Simulation summary

crystal	space group	case	functional	remark	result
PdAsS	P213	(001) surface, 5.9 Å film	r2SCAN+SOC	-	electronic density of states near the Fermi level (within about 0.2 eV) 0.423 states/eV per atom
(101̄1)-oriented MgGeO₃ ilmenite surface	-	d_slab = 12.3 Å	vdW-DF-cx	-	conduction band minimum below the vacuum level 3.42 eV
SrCrO4	I41/a	V substituting for Cr, 1 in 4	vdW-DF2	doubtful: it includes the strain energy of another functional's geometry	ΔE_sub -0.26 eV
(0 0 1)-oriented FeSb₂ surface	Pnnm	d_slab = 6.2 Å	LDA	doubtful	electron work function 4.47 eV
(112̄0)-oriented Ti₂Ru₄PtAl₃ surface	R3m	d_slab = 8.5 Å	HSE12	-	electronic density of states near the Fermi level (within about 0.2 eV) 0.304 states/eV per atom
(1 0 0)-oriented InGa₄P₂As₃ surface	I4̄m2	d_slab = 8.0 Å	PBEsol	-	surface formation energy 0.71 J/m2
TaPt₉Ga₂	P4/mmm	-	WC	-	electronic density of states near the Fermi level (within about 0.4 eV) 0.423 states/eV per atom
(1 1 0)-oriented Fe₂AlSi surface	P4/mmm	d_slab = 3.9 Å	LDA	doubtful	spin polarization near EF -62.77 %
Nb5Sn	C2/m	Al substituting for Sn, 1 in 4	r2SCAN+SOC	-	electronic density of states near the Fermi level (within about 0.4 eV) 0.823 states/eV per atom
Sc2Ti2CBi2	-	(001) film, about 15 Å thick (on the ordered crystal's own axes)	BLYP	-	electronic density of states near the Fermi level (within about 0.2 eV) 0.733 states/eV per atom
Lu3ScC2F4	Cm	-	PBEsol	doubtful	average ε∞ 7.318; direction-averaged n(0) 2.705
EuHg	Pm-3m	(110) surface, 8.1 Å film	HISS	-	electron work function 2.89 eV